DFT results

r2SCAN ΔSCF predicts that a Zn atom (neighbours O at 1.86, 1.94, 1.97 and 2.06 Å; nearest metal In at 2.96 Å; 2.44 Å from the defect) at interstitial H (charge +1; as a hydroxyl; nearest metals Zn at 2.4 Å, Zn at 2.4 Å, Zn at 2.6 Å, Zn at 2.6 Å and In at 2.6 Å) in amorphous In-Zn oxide (In:Zn = 1:3) (remark: not checked against measurements; a learned potential made the glass; without the cell's charged background, about 0.2 eV higher per unit of positive charge) has a Zn 2p core-level shift (CLS) from the mean Zn binding energy in the pristine film of 0.11 eV.

HSE06 ΔSCF on r2SCAN geometries gives a random atom in amorphous InGaZnO4 (cooled at 3 K/ps) (defect-free) (remark: not checked against measurements; a learned potential made the glass) a Zn 2p BE shift vs. the defect-free film's Zn mean (highest of 16 sites) of 0.39 eV, a site-to-site variation (1σ) in the Zn 2p core-level shift across 16 sites of 0.31 eV and an average Zn 2p binding energy shift of the 12 Zn atoms coordinated by 4 O, with respect to the Zn average in the defect-free film of 0.08 eV.